* Li$_{2}$GdSiN$_{3}$ (C2/m): r2SCAN+rVV10 ΔE$_{f}$ -1.19 eV/atom
* Sr$_{3}$LaTa$_{3}$O$_{11}$(O$_{2}$) (P1): r2SCAN bulk elastic modulus 136 GPa
* Pm$_{30}$SnN$_{30}$S (R$\bar{3}$): HSEsol ΔE$_{f}$ -1.55 eV/atom
* Ti$_{2}$Co$_{2}$SnSb (P$\bar{4}$m2), (0 0 1) facet, slab: large: r2SCAN r²SCAN ΔE$_{ads}$(H) -0.60 eV, ΔE$_{ads}$(CH$_{3}$) at the r²SCAN level 0.07 eV, r2SCAN adsorption energy of H relative to that of CH$_{3}$ -0.68 eV
* Ti17S18 (C2): r2SCAN shear elastic modulus 94 GPa, modulus of elasticity 229 GPa
* PtZnGa (Pnma): r2SCAN+rVV10 shear elastic modulus 53 GPa, modulus of elasticity 141 GPa
* Cs$_{2}$GeTeS$_{2}$ (C2/m): r2SCAN+rVV10 shear elastic modulus 7 GPa, modulus of elasticity 17 GPa
* MnAlSi (I4mm): r2SCAN net spin moment 0.00 μ_B/atom
* La$_{6}$SiTe$_{5}$ (P$\bar{3}$m1): r2SCAN+D4 cell volume per atom 33.5 Å³/atom
* Sb$_{2}$Te$_{3}$ (C2/m): HSE06 calculated E$_{g}$ (direct) 0.72 eV
* AgCu$_{9}$Be$_{5}$Si$_{5}$Te$_{20}$ (I$\bar{4}$): HSE06 calculated E$_{gap}$ with SO coupling 1.02 eV
* B$_{2}$SO$_{6}$ (P2$_{1}$/c): r2SCAN bulk elastic modulus 28 GPa
* CdIn$_{3}$GeN$_{5}$ (P2$_{1}$): r2SCAN net spin moment 0.00 μ_B/atom
* HgCd3Te4 (I-42m): r2SCAN+rVV10 net spin moment 0.00 μ_B/atom
* MoReN (P6$_{3}$mc), isolated Cu solute atom: r2SCAN copper heat of solution 1.75 eV, solution energy of Cu at the solubility limit 1.75 eV, Cu-induced volume change per dopant atom -1.1 Å3, heat of solution at saturation minus that from the element 0.00 eV
* CuPt-ordered In$_{0.5}$Ga$_{0.5}$As: HSE06 calculated E$_{g}$ (direct) 0.50 eV, calculated E$_{gap}$ with SO coupling 0.37 eV; vs experimental value: In0.5Ga0.5As (alloy): band gap 0.8 eV (polycrystal, 100 K, direct, n = 5e16 to 2.5e18 cm-3, photoconductivity); In0.5Ga0.5As (alloy, F-43m): band gap 0.72 eV (polycrystal, 300 K, direct, n = 5e16 to 2.5e18 cm-3, photoconductivity)
* Ti$_{11}$SnO$_{24}$ (P$\bar{3}$1m): r2SCAN Wulff-averaged surface energy 0.88 J/m^2, largest {hkl} Wulff area fraction 88 %, equilibrium crystal shape (ECS) flatness 1.2, elongation of the Wulff shape 1, sphericity (Wulff construction) 0.91, formation energy E$_{f}$ of 5 nm NPs -3.081 eV/atom
* La$_{5}$Pb$_{3}$O (I4/mcm): r2SCAN largest local moment 0.06 μB, μ$_{0M}$ 0.04 T, unsigned degree of spin polarisation at E$_{F}$ 65 %
* Ge$_{3}$TeSe$_{2}$ (Pnma): r2SCAN cell volume per atom 26.6 Å³/atom
* zeta-V2O5 (C2/m): r2SCAN+D4 mass per unit volume 3.51 g/cm^3; vs experimental value: V2O5 (Pmmn): density 3.357 g/cm³
* SrPtC$_{4}$ (P6/mmm): r2SCAN bulk elastic modulus 101 GPa
* AlTiN$_{2}$ (P4/mmm): r2SCAN mass per unit volume 4.74 g/cm^3, E$_{hull}$ (compound itself excluded from the hull) 267 meV/atom, cohesive energy of the solid 5.98 eV/atom, density of states at the Fermi energy 0.25 per eV per atom
* cubic CdTe, antimony incorporated on the tellurium sublattice (SbTe): the study of a defect (r2SCAN+rVV10, along one configuration coordinate) room-temperature spectral width of the acceptor emission 0.23 eV, Huang-Rhys factor of the defect 11.4
* TeO$_{2}$ (P4$_{2}$/mbc): r2SCAN+rVV10 net spin moment 0.00 μ_B/atom
* Nd$_{4}$PoTe$_{5}$ (Pmc2$_{1}$): HSE06 (remark: 4f levels left out) calculated E$_{g}$ (direct) 0.36 eV
* AgAl$_{3}$V$_{2}$O$_{10}$ (R$\bar{3}$m): r2SCAN+rVV10 ΔE$_{f}$ -2.62 eV/atom
* BaWS$_{4}$ (I4$_{1}$/acd), neutral tungsten-site vacancy (VW), W-rich: r2SCAN ΔE$_{f}$ 3.56 eV
* Mg$_{2}$HgZnS$_{4}$ (I$\bar{4}$2m): HSE06 calculated energy gap 2.80 eV
* L10 MnGa (P4/mmm), (110) surface: r2SCAN WF 4.44 eV
* Ni$_{4}$Ga$_{3}$Ge$_{4}$ (R$\bar{3}$m): LDA shear elastic modulus 55 GPa, modulus of elasticity 147 GPa
* CaGa$_{12}$O$_{19}$ (P6$_{3}$mc): HSE06 calculated E$_{g}$ (direct) 3.91 eV, calculated E$_{gap}$ with SO coupling 3.91 eV, mass per unit volume 5.93 g/cm^3, E$_{hull}$ (compound itself excluded from the hull) 34 meV/atom
* Cu3NdSe2S (Pnma): HSE06+D3 (remark: 4f moments left out) net spin moment 0.00 μ_B/atom